Compound, System, Functional, Remark, Shortest Cl(adsorbate)-Hf(surface) bond length [Å], Shortest Al(adsorbate)-F(surface) bond length [Å], Largest change in Al-Cl bond length on adsorption [Å]
"AlCl₃ adsorbate on a fluorinated m-HfO₂(1̄11) slab, 18.3 F atoms/nm²", "adsorbed as the whole molecule, 0.76 per square nanometre", r²SCAN+rVV10, "the surface is metastable, as it has a lower form; a bond of the surface opens", 2.58, 1.76, 0.192